## Ru thermal ALD on a substrate of Ru(0001) (pulse sequence: Ru(1,5-COD)(CO)3, O3, H2), doses: 10 Pa for 2 s then 100 Pa for 10 s then 100 Pa for 10 s, with 5 s purges, cod: 1,5-cyclooctadiene
a mean-field microkinetic model on optB88-vdW//rev-vdW-DF2 (worse than guessing on published processes) results
remark: this model missed its lab check; the model has no sink for the precursor's carbon, so any that stays limits growth; near this end, the cycles swing, perhaps falsely, and their mean is taken
onset temperature of the ALD window in a scan from 50 to 400 °C: 350 °C

## thermal Rh ALD recipe on Rh(111) with a Rh(HFAC)(CO)2 dose, then a dose of O2, then one of H2, doses: 10 Pa for 2 s then 100 Pa for 10 s then 100 Pa for 10 s, with 5 s purges, hfac: hexafluoroacetylacetonate
a mean-field microkinetic model on optB88-vdW//rev-vdW-DF2 (worse than guessing on published processes) results
remark: this model missed its lab check; depends on steps whose barriers are unknown; the model has no sink for the precursor's carbon, so any that stays limits growth
onset temperature of the ALD window in a scan from 50 to 400 °C: 125 °C

## thermal ALD of Mo on Mo(110) from MoF6, then H2, doses: 10 Pa for 2 s then 100 Pa for 10 s, with 5 s purges
a mean-field microkinetic model on rev-vdW-DF2 (worse than guessing on published processes) results
remark: this model missed its lab check; the precursor may go on decomposing, so the real window may end far lower; the film may be impure; by-products leave only because the model's crowding weakens their binding
onset temperature of the ALD window in a scan from 50 to 400 °C: 250 °C
upper edge of the ALD window within the scanned range of 50 to 400 °C: 400 °C

## thermal ALD of Ir on Ir(111) using IrH(PF3)4 and H2O2, doses: 10 Pa for 2 s then 100 Pa for 10 s, with 5 s purges
a mean-field microkinetic model on r²SCAN+rVV10//rev-vdW-DF2 (worse than guessing on published processes) results
remark: this model missed its lab check
onset temperature of the ALD window in a scan from 50 to 400 °C: 50 °C
upper edge of the ALD window within the scanned range of 50 to 400 °C: 375 °C